delafossite CuAlO2 (R-3m, rhombohedral) (+1% uniaxial strain parallel to [1-100]) was studied in DFT (PBEsol), where its calculated bandgap energy equals 1.92 eV.
Within HSE06 hybrid DFT, Tl2TeCl4Br2 (I4/mmm, tetragonal) is found to have a calculated bandgap energy of 2.94 eV.
Within PBEsol+DMFT, Ta3Zr2Fe2 (C2/m, monoclinic) is found to have a calculated bandgap energy of 0.00 eV.
LaSeI (Pnma) was studied in MN12-SX, where its calculated bandgap energy equals 3.60 eV.